Task: estimate the DFT-LDA result for a (0 0 1)-oriented surface of CoPdSi₂ (cobalt palladium silicide) [#4] (4.6 Å thin film) (remark: doubtful: it includes the strain energy of another functional's geometry).
Answer: surface formation energy 1.48 J m⁻²

Q: What does PBE+D3 give for a nanosheet of ordered SnS₀.₂₅Se₁.₇₅ [#6] (N = 2 layers) (remark: doubtful)?
A: The electron affinity χ is 5.39 eV.

Task: estimate the PET-MAD-S 1.6 (machine-learned potential) result for ordered Ga₀.₂₅Al₀.₇₅Sb [#6].
Answer: formation energy from the elements -0.25 eV atom⁻¹

Task: estimate the r2SCAN+D4 result for BiSbSe₂Te [#160].
Answer: electron effective mass m* 0.14 mₑ